Simulation summary

- Ge3As2Te6 [Cm]: rev-vdW-DF2 magnetic moment per atom 0.00 μB/atom
- Pd4Se [P-421c]: DFT-HSE06 density 10.69 g cm⁻³, energy above the lowest-energy combination of other phases -29 meV atom⁻¹ [expt.: density 10.74 g/cm³ (pycnometry)]
- MgBeF4 [I-4]: DFT-HSE06 calculated bandgap 9.00 eV
- BaAl4O7 [Pmn21]: DFT-HSE06 calculated direct band gap 6.26 eV
- Ga2GeSe4 [P21]: G0W0 with spin-orbit coupling calculated bandgap 2.12 eV
- LuHf2N2 [R-3m], (01-15)-oriented surface: DFT-r2SCAN surface energy γ 1.56 J/m²
- germanium ditelluride [P21/c]: r2SCAN+D4 E_form -0.03 eV per atom
- Cs5La2Th10Ga30 [P6/mmm]: r2SCAN+rVV10 shear elastic modulus 20 GPa, elastic modulus 46 GPa